formula, case, theory, remark, ligand uptake energy (negative = exothermic) [eV]
β-ZrF4(100), "reaction ZrH3* + F* + H2(g) → ZrH4* + HF(g) at a top Zr atom (originally bonded to 6 F), 1.54 nm² cell", RPBE//r2SCAN+rVV10, not checked against measurements, 2.03
hexacoordinate site on the (100) face of ScF3, "reaction Sc(CH3)* + F* + Al(CH3)3(g) → Sc(CH3)2* + AlF(CH3)2(g) at a top Sc atom (originally bonded to 6 F), periodic surface cell, 1.62 nm² in area", rev-vdW-DF2//r2SCAN+rVV10, not checked against measurements, 0.86
5-coordinated surface site of GaF3 (01-12), "reaction Ga(NH3)* + NH3(g) → Ga(NH3)2* at a top Ga atom (originally bonded to 5 F), periodic surface cell, 2.01 nm² in area", ωB97M-V//r2SCAN+rVV10, not checked against measurements; a state may be metastable, -0.29
β-Si3N4(0001) slab whose surface carries 6.0 F atoms and 6.0 NH species per nm², "reaction Si* + F* + SiI4(g) → SiI* + SiFI3(g) at a top Si atom (originally bonded to 3 N and 1 F), periodic surface cell, 1.50 nm² in area", r2SCAN+rVV10, not checked against measurements, 0.32
bare β-Ga2O3(010), "reaction Ga* + CF3COOH(g) → Ga(CF3COO)* + H* (on O) at a top Ga atom (originally bonded to 3 O), 1.37 nm² cell", RPBE//r2SCAN+rVV10, "not checked against measurements; the surface is metastable, as it has a lower form", -2.20
"GaN(0001), with three F for every four top Ga atoms", "reaction Ga* + F* + CH4(g) → Ga(CH3)* + HF(g) at a top Ga atom (originally bonded to 3 N and 3 F), periodic surface cell, 1.40 nm² in area", RPBE//r2SCAN+rVV10, not checked against measurements; the polar slab has an unscreened field, 0.86
α-AlF3(01-12) with one added AlF3 unit, "reaction Al(HCOO)2* + F* + HCOOH(g) → Al(HCOO)3* + HF(g) at the added Al atom (originally bonded to 5 F), 1.92 nm² cell", r2SCAN+rVV10, not checked against measurements; a state may be metastable, 0.32
Ru(0001) surface with an adatom, "reaction Ru* + CO(g) → Ru(CO)* at the added Ru atom (originally bonded to 3 Ru), periodic surface cell, 1.57 nm² in area", rev-vdW-DF2//r2SCAN+rVV10, not checked against measurements; its electronic state is in doubt, -1.85
chlorinated (-111)-oriented slab of monoclinic HfO2 with 9.2 × 10¹⁴ chlorine atoms per cm², "reaction Hf(CH3)* + Cl* + CH4(g) → Hf(CH3)2* + HCl(g) at a top Hf atom (originally bonded to 4 O and 3 Cl), periodic surface cell, 1.31 nm² in area", RPBE//r2SCAN+rVV10, not checked against measurements; includes the strain of a crowded layer; may include a rearrangement of the surface, 2.09
a-Al2O3 with an areal fluorine density of 7.2×10¹⁴ cm⁻², "reaction Al(acac)* + F* + Hacac(g) → Al(acac)2* + HF(g) at a top Al atom (originally bonded to 2 O and 2 F), periodic surface cell, 1.11 nm² in area", ωB97M-V//r2SCAN+rVV10, "not checked against measurements; crowded by its periodic images; one patch of a glass that a learned potential made; the surface is metastable, as it has a lower form", -0.19
amorphous-state HfF4, "reaction HfH2* + F* + H2(g) → HfH3* + HF(g) at a top Hf atom (originally bonded to 6 F), periodic surface cell, 1.39 nm² in area", rev-vdW-DF2//r2SCAN+rVV10, not checked against measurements; includes a rearrangement of the surface; one site of one small amorphous model, 1.86
NiCl2(10-14), "reaction Ni(py)* + pyridine(g) → Ni(py)2* (py = pyridine) at a top Ni atom (originally bonded to 5 Cl), periodic surface cell, 1.44 nm² in area", HSE06-D3(BJ)//r2SCAN+rVV10, not checked against measurements, -0.04
LaF3(0001), "reaction LaI2* + F* + HI(g) → LaI3* + HF(g) at a top La atom (originally bonded to 9 F), periodic surface cell, 1.33 nm² in area", rev-vdW-DF2//r2SCAN+rVV10, not checked against measurements, 0.02
MgCl2(10-14), "reaction Mg* + Cl* + H2O(g) → Mg(OH)* + HCl(g) at a top Mg atom (originally bonded to 5 Cl), periodic surface cell, 1.56 nm² in area", ωB97M-V//r2SCAN+rVV10, not checked against measurements, 0.03
β-ZrF4 (100) surface, "reaction Zr* + F* + Htfac(g) → Zr(tfac)* + HF(g) (tfac = trifluoroacetylacetonate) at a top Zr atom (originally bonded to 6 F), periodic surface cell, 1.54 nm² in area", HSE06-D3(BJ)//r2SCAN+rVV10, not checked against measurements, -0.84
clean rutile TiO2(110) surface, "reaction Ti(OCH3)3* + CH3OH(g) → Ti(OCH3)4* + H* (on O) at a top Ti atom (originally bonded to 5 O), periodic surface cell, 1.15 nm² in area", rev-vdW-DF2//r2SCAN+rVV10, not checked against measurements; a state may be metastable; sensitive to the slab's thickness, -0.67
amorphous-state AlOF, "reaction Al(OCH3)* + F* + CH3OH(g) → Al(OCH3)2* + HF(g) at a top Al atom (originally bonded to 4 F and 2 O), surface: rebuilt, cell area: 1.39 nm²", rev-vdW-DF2//r2SCAN+rVV10, not checked against measurements; one site of one small amorphous model, -0.04
"fluorinated wz-ZnO(10-10), 11.9 F nm⁻²", "reaction Zn* + F* + CH3COOH(g) → Zn(CH3COO)* + HF(g) at a top Zn atom (originally bonded to 4 F and 1 O), periodic surface cell, 1.34 nm² in area", RPBE//r2SCAN+rVV10, "not checked against measurements; the surface is metastable, as it has a lower form", 0.42
fluorinated rutile SnO2 (110) facet with 9.3 × 10¹⁴ F atoms/cm², "reaction Sn* + F* + Si(CH3)3(OCH3)(g) → Sn(OCH3)* + SiF(CH3)3(g) at a top Sn atom (originally bonded to 5 O and 1 F), periodic surface cell, 1.29 nm² in area", rev-vdW-DF2//r2SCAN+rVV10, not checked against measurements; a state may be metastable; its electronic state is in doubt; sensitive to the slab's thickness, -0.35
"fluorinated bixbyite Y2O3(111), with 3.1 F per nm²", "reaction YCl2* + F* + HCl(g) → YCl3* + HF(g) at a top Y atom (originally bonded to 3 O and 3 F), 1.94 nm² cell", rev-vdW-DF2//r2SCAN+rVV10, not checked against measurements; a state may be metastable, 0.14
LiF(100), "reaction Li* + F* + Al(CH3)3(g) → Li(CH3)* + AlF(CH3)2(g) at a top Li atom (originally bonded to 5 F), periodic surface cell, 1.18 nm² in area", HSE06-D3(BJ)//r2SCAN+rVV10, not checked against measurements, 1.42
LaCl3(10-10), "reaction La* + Cl* + HI(g) → LaI* + HCl(g) at a top La atom (originally bonded to 8 Cl), periodic surface cell, 1.96 nm² in area", ωB97M-V//r2SCAN+rVV10, not checked against measurements, -0.06
InF3(01-12), "reaction In(NMe2)2* + F* + HNMe2(g) → In(NMe2)3* + HF(g) at a top In atom (originally bonded to 6 F), periodic surface cell, 1.17 nm² in area", RPBE//r2SCAN+rVV10, not checked against measurements; a state may be metastable, 0.92
CoCl2(10-14), "reaction Co* + DME(g) → Co(DME)* (DME = 1,2-dimethoxyethane) at a top Co atom (originally bonded to 5 Cl), 1.49 nm² cell", ωB97M-V//r2SCAN+rVV10, not checked against measurements, -1.21